Calculated properties

Task: estimate the r²SCAN+rVV10 result for cubic Li2 Sn1 Zn1 [F4̄3m].
Answer: density 4.93 g/cm³, energy above competing phases -17 meV/atom, cohesive energy 2.45 eV/atom and states at Fermi level 0.02 per eV per atom

Task: estimate the r2SCAN result for cubic Mg1 Pt1 Y2 [Fm3̄m].
Answer: density 7.11 g/cm³, energy above competing phases 152 meV/atom, cohesive energy 4.54 eV/atom and states at Fermi level 0.42 per eV per atom

Q: What does r2SCAN give for rhombohedral Al4 C6 Zr3 [R3̄m]?
A: The density is 4.76 g/cm³, the energy above competing phases is 33 meV/atom, the cohesive energy is 6.52 eV/atom and the states at Fermi level is 0.15 per eV per atom.

Task: estimate the r²SCAN+rVV10 result for trigonal B2 Cd1 O6 Ti1 [P3̄1c].
Answer: density 4.58 g/cm³, energy above competing phases 14 meV/atom and cohesive energy 6.21 eV/atom

Q: What does PBEsol give for hexagonal As3 Ba2 Mo3 [P6̄m2]?
A: The density is 7.00 g/cm³ and the states at Fermi level is 0.15 per eV per atom.

Q: What does r2SCAN give for hexagonal Os3 Tc1 [P6₃/mmc]?
A: The density is 19.77 g/cm³, the energy above competing phases is -13 meV/atom, the cohesive energy is 7.74 eV/atom and the states at Fermi level is 0.64 per eV per atom.

Q: What does PBEsol give for hexagonal Ba1 Pt2 Ra1 [P6̄m2]?
A: The density is 10.39 g/cm³ and the states at Fermi level is 0.22 per eV per atom.

Task: estimate the r²SCAN+rVV10 result for Na2AlRhO4 [C2/m].
Answer: density 4.99 g/cm³, energy above competing phases 5 meV/atom and cohesive energy 5.01 eV/atom

Task: estimate the r2SCAN result for NaSn2 [P6/mmm].
Answer: density 5.52 g/cm³, cohesive energy 2.69 eV/atom and states at Fermi level 0.33 per eV per atom

Q: What does r2SCAN give for monoclinic La6 Pt1 Ru1 [P2₁/m]?
A: The density is 7.36 g/cm³, the energy above competing phases is 23 meV/atom, the cohesive energy is 4.92 eV/atom and the states at Fermi level is 1.02 per eV per atom.

Measurements on I1 K1 O3 (P1) find a density of 3.9 g/cm³ (293 to 298 K).
Q: What does r2SCAN give for monoclinic I1 K1 O3 [Cm]?
A: The density is 4.01 g/cm³, the energy above competing phases is -95 meV/atom and the cohesive energy is 3.12 eV/atom.

Measurements on O3 W1 (P21/c) find a cohesive energy of 6.3217 eV per atom (atomisation enthalpy at 298 K). Measurements on O3 W1 (α) find a density of 7.29 g/cm³ (theoretical (fully dense) density).
Q: What does r2SCAN give for rhombohedral O3 W1 [R3c]?
A: The density is 7.14 g/cm³, the energy above competing phases is 10 meV/atom and the cohesive energy is 6.41 eV/atom.

Task: estimate the PBE result for tetragonal In6 Pt2 Te1 [I4/mmm].
Answer: density 8.46 g/cm³, energy above competing phases 74 meV/atom, cohesive energy 3.36 eV/atom and states at Fermi level 0.48 per eV per atom

As measured, MoS2 (P63/mmc) has a density of 5.05 g/cm³ (molybdenite, calculated from X-ray cell).
Q: What does vdW-DF-cx give for 2H-MoS₂?
A: The density is 5.04 g/cm³ and the energy above competing phases is -294 meV/atom.

Q: What does r²SCAN+rVV10 give for RbBiSe2 [R-3m]?
A: The density is 5.94 g/cm³ and the cohesive energy is 3.11 eV/atom.

Q: What does r2SCAN give for YMg2Ni [Cmcm]?
A: The density is 3.94 g/cm³, the energy above competing phases is 8 meV/atom, the cohesive energy is 3.26 eV/atom and the states at Fermi level is 0.58 per eV per atom.

Q: What does r2SCAN give for orthorhombic Nb1 O7 Sm3 [Ama2]?
A: The density is 7.04 g/cm³ and the energy above competing phases is -7 meV/atom.

Task: estimate the r2SCAN result for monoclinic F8 Pb1 Pt1 [C2].
Answer: density 6.89 g/cm³, energy above competing phases 26 meV/atom and cohesive energy 3.28 eV/atom

Q: What does r²SCAN+rVV10 give for trigonal I1 K1 O6 Pd1 [P312]?
A: The density is 4.51 g/cm³, the energy above competing phases is -16 meV/atom and the cohesive energy is 3.43 eV/atom.

Task: estimate the r2SCAN result for hexagonal Al1 B4 Ti1 [P6/mmm].
Answer: density 3.84 g/cm³, energy above competing phases 71 meV/atom, cohesive energy 6.03 eV/atom and states at Fermi level 0.28 per eV per atom

Q: What does r²SCAN+rVV10 give for CsCuTe [P63/mmc]?
A: The density is 5.47 g/cm³, the energy above competing phases is 44 meV/atom and the cohesive energy is 3.16 eV/atom.

Q: What does r2SCAN give for cubic C3 N1 Th4 [Pm3̄m]?
A: The density is 10.75 g/cm³, the energy above competing phases is 1 meV/atom, the cohesive energy is 7.19 eV/atom and the states at Fermi level is 0.39 per eV per atom.

Task: estimate the r²SCAN+rVV10 result for monoclinic Er1 P2 Se6 Tl1 [P2₁].
Answer: density 5.88 g/cm³ and energy above competing phases -29 meV/atom

Q: What does r2SCAN give for orthorhombic Al2 Si1 Sn1 Sr2 [Pmm2]?
A: The density is 3.84 g/cm³, the energy above competing phases is 40 meV/atom, the cohesive energy is 3.59 eV/atom and the states at Fermi level is 0.37 per eV per atom.